Calculated properties

Crystal & Space group & Functional & Result \\
\hline
orthorhombic Al$_{3}$Zn$_{4}$Y$_{2}$ & Cmce & r2SCAN & real permittivity ε′ at 633 nm -7.1; imaginary permittivity ε″ at 633 nm 23 \\
tetragonal Sc$_{4}$Y$_{2}$Ge$_{3}$O$_{2}$ & I4/mmm & r2SCAN & Y-site V$_{zz}$ -4.28 ×10²¹ V/m²; Y quadrupolar asymmetry parameter η$_{Q}$ 0.00; Sc-site V$_{zz}$ -3.09 ×10²¹ V/m²; Sc quadrupolar asymmetry parameter η$_{Q}$ 0.30; Sc quadrupolar coupling constant C$_{Q}$ (absolute value) 16.5 MHz; maximum scandium nuclear quadrupole resonance (NQR) frequency 3.50 MHz \\